| formula | space group | system | functional | remark | ⁷⁵As A-tensor principal value closest to zero [MHz] | arsenic-75 hyperfine tensor eigenvalue with the middle absolute value [MHz] | ⁷⁵As A-tensor principal value A3 (ordered by increasing magnitude) [MHz] |
|---|---|---|---|---|---|---|---|
| α-quartz SiO2 | P3221 | As on Si's site next to As on Si's site, charge +1, spin 1/2, about C1 symmetry, nucleus: As with 4 O at 1.71 to 2.00 Å, part of the defect and with the most spin | HSE06 | this charge is never the stable one; the isotropic part lacks core polarization; in a test radical the isotropic part was over 25% off the all-electron value | 4247 | 4285 | 4538 |
| 4H-SiC | - | Si vacancy defect neighboring As on the Si site (Vac_Si–As_Si), 4H polytype, charge -2, spin 1/2, on the quasi-cubic site of Si and the quasi-cubic site of Si, about C1 symmetry, nucleus: As with 4 C at 1.81 to 1.96 Å, part of the defect, 4.87 Å from the atom with the most spin | HSE06 | the isotropic part lacks core polarization; in a test radical the isotropic part was over 25% off the all-electron value | 2.19 | 2.47 | 4.50 |
| zinc-blende GaAs | F-43m | O on As's site next to a vacancy of Ga, charge 0, spin 1, about Cs symmetry, nucleus: As with 4 Ga at 2.45 to 2.49 Å, 6.77 Å from the atom with the most spin, mean of 2 alike | HSE06 | the isotropic part lacks core polarization; in a test radical the isotropic part was over 25% off the all-electron value | 7.02 | 7.64 | 24.6 |